Calculated properties

Na2SrTe4Th [P2/m]
functional: r2SCAN+rVV10 shifted to the HSE06 gap
theoretical offset of the absorption onset above the band gap: 0.76 eV
lowest photon energy with direct absorption coefficient α_dir ≥ 10 μm⁻¹: 2.85 eV
optical absorption coefficient for vertical transitions at a wavelength of 589 nm: 0.10 per μm
ideal solar conversion efficiency of a 0.5 micron thick PV cell without phonon-assisted absorption: 9.1 %

Cl2Er2Ge [P-3m1]
functional: r2SCAN+rVV10 shifted to the HSE06 gap
remark: 4f levels left out
theoretical offset of the absorption onset above the band gap: 0.57 eV
lowest photon energy with direct absorption coefficient α_dir ≥ 10 μm⁻¹: 1.00 eV
optical absorption coefficient for vertical transitions at a wavelength of 589 nm: 37 per μm
ideal solar conversion efficiency of a 0.5 micron thick PV cell without phonon-assisted absorption: 5.8 %

OsIBr3 [Cc]
functional: r2SCAN+rVV10 shifted to the HSE06 gap
theoretical offset of the absorption onset above the band gap: 0.07 eV
lowest photon energy with direct absorption coefficient α_dir ≥ 10 μm⁻¹: 1.01 eV
optical absorption coefficient for vertical transitions at a wavelength of 589 nm: 25 per μm
ideal solar conversion efficiency of a 0.5 micron thick PV cell without phonon-assisted absorption: 28.5 %

FrAuS2 [Cmcm]
functional: r2SCAN+rVV10 shifted to the HSE06 gap
theoretical offset of the absorption onset above the band gap: 0.66 eV
lowest photon energy with direct absorption coefficient α_dir ≥ 10 μm⁻¹: 3.31 eV
optical absorption coefficient for vertical transitions at a wavelength of 589 nm: 0.00 per μm
ideal solar conversion efficiency of a 0.5 micron thick PV cell without phonon-assisted absorption: 7.4 %

Ba2CeNpS6 [P21/c]
functional: r2SCAN+rVV10 shifted to the HSE06 gap
theoretical offset of the absorption onset above the band gap: 0.19 eV
lowest photon energy with direct absorption coefficient α_dir ≥ 10 μm⁻¹: 2.35 eV
optical absorption coefficient for vertical transitions at a wavelength of 589 nm: 0.00 per μm
ideal solar conversion efficiency of a 0.5 micron thick PV cell without phonon-assisted absorption: 16.5 %

MnIn2SeS3 [P1]
functional: r2SCAN+rVV10 shifted to the HSE06 gap
theoretical offset of the absorption onset above the band gap: 0.10 eV
lowest photon energy with direct absorption coefficient α_dir ≥ 10 μm⁻¹: 3.31 eV
optical absorption coefficient for vertical transitions at a wavelength of 589 nm: 0.00 per μm
ideal solar conversion efficiency of a 0.5 micron thick PV cell without phonon-assisted absorption: 12.5 %

O11P2V3 [P21/c]
functional: r2SCAN+U shifted to the HSE06 gap
theoretical offset of the absorption onset above the band gap: 0.12 eV
lowest photon energy with direct absorption coefficient α_dir ≥ 10 μm⁻¹: 3.91 eV
optical absorption coefficient for vertical transitions at a wavelength of 589 nm: 0.00 per μm
ideal solar conversion efficiency of a 0.5 micron thick PV cell without phonon-assisted absorption: 11.9 %

As2NaS3 [Cm]
functional: r2SCAN+rVV10 shifted to the HSE06 gap
theoretical offset of the absorption onset above the band gap: 0.27 eV
lowest photon energy with direct absorption coefficient α_dir ≥ 10 μm⁻¹: 3.31 eV
optical absorption coefficient for vertical transitions at a wavelength of 589 nm: 0.00 per μm
ideal solar conversion efficiency of a 0.5 micron thick PV cell without phonon-assisted absorption: 7.1 %